LDA gives neutral interstitial tin in SnAg$_2$SiTe$_4$ (space group Fmm2, no. 42) (32-atom cell, from the pure elements) (remark: doubtful: it includes the strain energy of another functional's geometry) an E$_f$ of 0.7 eV. SCAN+rVV10 predicts that substitutional gallium on the aluminum site (next to 8 Al and 6 Cr) in Al$_3$Cr$_4$ (space group I4/mmm, no. 139) (1 in 15) (remark: doubtful: it includes the strain energy of another functional's geometry) has a substitutional energy of 0.3 eV. r2SCAN gives a neutral vacant titanium site (site 1 of 2) in AlGaCu$_2$Co$_2$Ti$_2$ (space group P-4m2, no. 115) (32-atom cell) a mean outward relaxation of the nearest neighbours around the defect of -0.417 Å and a maximum host-atom displacement Δr$_{max}$ of 0.922 Å. r2SCAN gives Al$_3$InP$_3$As (space group Amm2, no. 38) a cell parameter a of 3.974 Å, a length of lattice vector b of 7.984 Å and a c-axis length of 11.26 Å. PBEsol+DMFT gives NiFeBaP$_2$O$_8$ (space group R3, no. 146) a largest persistent d-electron local moment in the paramagnet of 3.838 μ_B and a largest equal-time local magnetic moment of any d shell of 3.858 μ_B. HSE06 predicts that Mn substituting for Mo (site 1 of 2) in Nb4WMo3 (space group P4/mmm) (1 in 12) has a density of states within about 0.4 eV of the Fermi energy of 0.569 states/eV per atom. r2SCAN predicts that a neutral phosphorus-on-gallium antisite defect (site 7 of 8) in Ga$_4$PAs$_3$ (space group P3m1, no. 156) (48-atom cell) has a mean outward relaxation of the nearest neighbours around the defect of 0.068 Å and a maximum host-atom displacement Δr$_{max}$ of 0.140 Å. SevenNet-l3i5 (machine-learned potential) gives Ta2RuCo5 (space group Cmmm) a cell volume per atom of 13 Å³ per atom. rev-vdW-DF2 gives a neutral vacant hafnium site (site 2 of 2) in Hf$_4$BaS$_8$ (space group R-3m, no. 166) (26-atom cell, from the pure elements) an E$_f$ of 5.6 eV. SCAN+rVV10 predicts that a (110) film of Ti2FeIn (about 8 Å thick (on the ordered crystal's own axes), with Ga for the outermost In) has a workfunction of 4.5 eV. r2SCAN predicts that the (110) surface of YPdNiIn (space group F-43m) (4.6 Å film) has a mean nearest-neighbor separation of 2.627 Å, a distance between the top and bottom atomic planes of the slab of 2.673 Å and a minimum interatomic distance of 2.545 Å. PBEsol gives the TlFe$_2$Se$_2$ (100) surface (space group I4/mmm, no. 139) (7.2 Å film) a magnetic moment of 1.1 μB per atom. optB88-vdW gives HfZr2Cu (space group P4/mmm) a density of states within about 0.2 eV of the Fermi energy of 0.803 states/eV per atom and a ⟨v$_F$⟩ of 2.905 10⁵ m/s. r2SCAN+D4 predicts that the aluminum arsenate (100) surface (space group P2$_1$, no. 4) (8.9 Å film) (remark: doubtful: a missing or small moment may come from starting with too little spin, or none) has a specific surface energy of 2.2 J/m². LDA gives the Ga$_2$Ni$_2$Ca (100) surface (space group I4/mmm, no. 139) (8.1 Å film) a density of states within about 0.2 eV of the Fermi energy of 0.592 states/eV per atom. r2SCAN+D3(BJ)-ATM gives substitutional aluminum on the indium site (4-fold site) in In$_2$ScS$_4$ (space group Imma, no. 74) (1 in 8) a density of states within about 0.4 eV of the Fermi energy of 0.329 states/eV per atom. rev-vdW-DF2 predicts that a film, in (110) orientation, of Pd$_2$Ba$_3$Ge$_4$ (about 8 Å thick (on the ordered crystal's own axes), with Zn for the outermost Pd) has a workfunction of 3.2 eV. PET-OMat-S (machine-learned potential) gives Ni$_2$TaS$_3$ (space group P2$_1$/m, no. 11) (remark: doubtful: it includes the strain energy of another functional's geometry) a formation enthalpy of -0.6 eV/atom. PBEsol gives Cl substituting for Te in Hg2STe (space group P-4m2) (1 in 8) a substitutional energy of -0.4 eV. HSE06 predicts that substitutional titanium on the scandium site in Sc$_6$TeO$_{12}$ (space group R-3, no. 148) (1 in 12) has a cell parameter a of 9.289 Å, a c-axis length of 8.673 Å, a mean dopant-site bond length (CN = 6) of 1.990 Å and an atomic volume change ΔΩ/Ω$_0$ of -0.094 %. r2SCAN+D3(BJ) predicts that Y3Zn2Si4 (space group C2/m) has a density of states within about 0.2 eV of the Fermi energy of 0.286 states/eV per atom. PBEsol predicts that Cr$_3$Ti$_3$Si$_2$ (space group R32, no. 155) has a cell volume per atom of 13 Å³ per atom. LDA predicts that YRhZn4 (space group F-43m) has a cell volume per atom of 15 Å³ per atom. MACE-MPA-0 (machine-learned potential) predicts that a neutral vacant yttrium site (14-fold site) in Y$_4$C$_2$Te (space group P2$_1$/m, no. 11) (28-atom cell, from the pure elements) has an E$_f$ of 2.2 eV. GW (G0W0@PBEsol) gives cadmium on a lattice site (site 1 of 2) in sulfur (space group P3$_2$21, no. 154) (5.56% Cd) a calculated maximum bandgap in the neighbourhood of the Fermi energy of 2.061 eV and a calculated electronic gap between occupied and empty levels of 2.061 eV. Experimentally, undoped S (native sulfur, Fddd) has a band gap of 2.6 eV (approximate). PBEsol gives a neutral vacant tungsten site in PtCo$_2$W (space group I-4m2, no. 119) (36-atom cell) a density of states within about 0.4 eV of the Fermi energy of 0.967 states/eV per atom, a DOS spin polarization near E$_F$ of -35.45 %, a total spin moment m$_s$ of the cell of 15.48 μ_B and a maximum local spin moment of 1.218 μ_B. HSE06 gives the Cu$_2$AgRu (11-20) surface (space group P3m1, no. 156) (8.0 Å film) (remark: doubtful) a workfunction of 4.1 eV. r2SCAN predicts that a neutral vacant palladium site (site 1 of 3) in Cu$_6$Pd$_6$La (space group C2/m, no. 12) (26-atom cell) has a density of states within about 0.4 eV of the Fermi energy of 0.326 states/eV per atom. r2SCAN predicts that a two-dimensional structure of Pt$_3$V$_2$S$_3$Se$_7$ has a cell parameter a of 3.577 Å, a length of lattice vector b of 29.85 Å and a thickness d from the bottommost to the topmost atom of 3.485 Å. MACE-MPA-0 (machine-learned potential) gives MoTiZr$_3$C$_4$ (space group Cm, no. 8) a polycrystalline shear modulus in the Voigt-Reuss-Hill approximation of 129.6 GPa, an isotropic Young's modulus in the Voigt–Reuss–Hill (VRH) scheme of 321.1 GPa, a maximum zone-centre vibrational frequency of the computational cell of 680.5 cm-1, a mixing energy relative to Ti$_4$MoC$_4$ and Zr$_4$MoC$_4$ in the I4/m structure of 31.98 meV atom⁻¹, a Poisson's ratio ν$_H$ in the Hill approximation of 0.239 and a polycrystalline longitudinal sound velocity of 7.624 km s⁻¹. r2SCAN gives the (100) surface of CeCu2Si2 (space group I4/mmm) (8.1 Å film) a specific surface energy of 1.8 J/m². r2SCAN predicts that the In$_6$PSb$_5$ (100) surface (space group C2, no. 5) (6.8 Å film) has a conduction band minimum below the vacuum level of 4.4 eV.